Computed values

O-precovered Ru(0001) (0.25 ML, hcp sites, 2×2), Zn atom (bonded to 2 C, and to Ru of the surface) of intact adsorbed ZnEt2, areal coverage of 0.57 per square nanometer; r2SCAN+rVV10 (remark: at best metastable, as a reacted form is lower); length of the shortest zinc–carbon bond 1.95 Å; max. Zn-C bond distance 1.97 Å; adsorbate–substrate bond distance d(Zn–Ru) 2.95 Å; height h above the top non-H atom of the adsorbate-free slab 1.8 Å